First-principles data

dimethylaluminum chloride (DMAC) adsorbed on F-terminated Si(111) with one F per outermost Si atom, associative (non-dissociative) adsorption at 0.87 nm⁻²
functional: r²SCAN+rVV10
remark: an idealized termination; at best metastable, as a reacted form is lower in r2SCAN+rVV10
shortest bond from adsorbate Al to surface F: 2.03 Å
largest change in Al-Cl bond length on adsorption: 0.062 Å